{"formula": "L12 ZrIr3", "sg": "Pm-3m", "xc": "a learned potential, quasi-harmonic to first order, on a structure that the potential relaxed and DFT didn't", "MLIP-predicted CLTE at T = 300 K, averaged over the three axes [10⁻⁶/K]": 6.6, "mean linear thermal expansion coefficient from 300 to 1000 K predicted by a machine-learning potential [10⁻⁶/K]": 6.8, "thermodynamic Grüneisen parameter at 300 K computed with a machine-learned interatomic potential": 2.18, "thermal pressure coefficient at 300 K from a machine-learning potential [MPa/K]": 5.65, "a-axis CTE at 300 K (MLIP) [10⁻⁶/K]": 6.6, "linear thermal expansivity parallel to b at T = 300 K (machine-learned force field) [10⁻⁶/K]": 6.6}
{"formula": "Hf1 O1 Zr3", "sg": "P1, #1", "xc": "a learned potential, quasi-harmonic to first order, on a structure that the potential relaxed and DFT didn't", "MLIP-predicted CLTE at T = 300 K, averaged over the three axes [10⁻⁶/K]": 6.7, "mean linear thermal expansion coefficient from 300 to 1000 K predicted by a machine-learning potential [10⁻⁶/K]": 7.3, "thermodynamic Grüneisen parameter at 300 K computed with a machine-learned interatomic potential": 1.33, "thermal pressure coefficient at 300 K from a machine-learning potential [MPa/K]": 2.65}